- zinc nitride (Zn3N2) [I4/mmm]: OFR2 average DOS within approximately ±0.2 eV of the Fermi level 0.089 states/eV per atom
- Ta5In3 [Cmmm]: r2SCAN+SOC average DOS within approximately ±0.2 eV of the Fermi level 0.548 states/eV per atom
- MnFe4Al3 [P4/mmm], +2% uniaxial strain along [001], other dimensions held: DFT-r2SCAN (remark: doubtful: it relaxed to a cell whose proportions differ from the given one's by over 8%) average DOS within approximately ±0.2 eV of the Fermi level 0.831 states/eV per atom, DOS spin polarization near E_F -43.59 %, max. atomic spin moment m_s 3.057 μ_B, element-resolved orbital moment for the most magnetic element 0.011 μ_B, ΔE vs. the undeformed cell 22.98 meV per atom, axial stress under uniaxial loading (tensile positive) 2.332 GPa
- VBAsO [P4/nmm]: DFT-PBEsol average DOS within approximately ±0.2 eV of the Fermi level 0.458 states/eV per atom, DOS spin polarization near E_F 63.57 %, max. atomic spin moment m_s 2.263 μ_B
- ZrNi7 [P-6m2]: DFT-HSE06 (remark: doubtful: the cell isn't fully relaxed) average DOS within approximately ±0.2 eV of the Fermi level 0.384 states/eV per atom, DOS spin polarization near E_F -36.00 %, max. atomic spin moment m_s 1.139 μ_B
- RuVCoGa [F-43m], on the lattice of RuFeCoGa: DFT-r2SCAN average DOS within approximately ±0.2 eV of the Fermi level 0.587 states/eV per atom, average v_F 2.426 10⁵ m/s, DOS spin polarization near E_F 92.32 %, max. atomic spin moment m_s 1.120 μ_B
- MgAu5Ag2 [I4/mmm], -1.5% biaxial strain in the (100) plane: DFT-PBEsol average DOS within approximately ±0.2 eV of the Fermi level 0.288 states/eV per atom, ΔE vs. the undeformed cell 2.476 meV per atom, mean in-plane normal stress in the tension-positive convention -1.789 GPa
- Fe6Co [R-3m]: DFT-PBEsol average DOS within approximately ±0.2 eV of the Fermi level 0.833 states/eV per atom, DOS spin polarization near E_F 34.56 %, max. atomic spin moment m_s 2.443 μ_B, magnetocrystalline anisotropy K per atom (K > 0 for an easy axis) 0.003 meV per atom, volumetric magnetocrystalline anisotropy K_mc (positive for easy axis, negative for easy plane) 0.042 MJ/m³, element-resolved orbital moment for the most magnetic element 0.047 μ_B
- TaCr8 [I4/mmm], +2.25% shear strain between [100] and [001]: DFT-PBEsol average DOS within approximately ±0.2 eV of the Fermi level 0.621 states/eV per atom, ΔE vs. the undeformed cell 1.695 meV per atom, τ_shear 2.063 GPa
- NbRu2Ni [P4/mmm], -1.2% biaxial strain in the (100) plane: DFT (LDA) average DOS within approximately ±0.2 eV of the Fermi level 0.848 states/eV per atom, average v_F 4.247 10⁵ m/s
- ordered YAs0.25Sb0.75 [Cmmm]: DFT-r2SCAN average DOS within approximately ±0.2 eV of the Fermi level 0.106 states/eV per atom
- Nb2V3Mo [R-3m], -1% biaxial strain in the (0001) plane: LDA (VWN) (remark: doubtful: the average over energy may be far from the value at the Fermi level itself, and can even change the other way) average DOS within approximately ±0.2 eV of the Fermi level 0.827 states/eV per atom